Simulation summary

[GGA-PBEsol] monoclinic SrCaFeN2 (C2/m): magnetization M = 0.0 μ_B/atom
[MGGAC] tetragonal Ni7Ir (P4/mmm): magnetization M = 0.7 μ_B/atom
[GGA-PBEsol] NaAgBaMnV2O8 (P3m1): magnetization M = 0.4 μ_B/atom
[r²SCAN] VAgCd2 (P4/mmm): magnetization M = 0.0 μ_B/atom